G0W0 from r2SCAN+U run on Cu₃HgMnSbO₆ in C2, start: r²SCAN+U finished: splitting of the conduction edge between the spins by G0W0 from r2SCAN+U = 0.00 eV, splitting of the valence edge between the spins by G0W0 from r2SCAN+U = 0.00 eV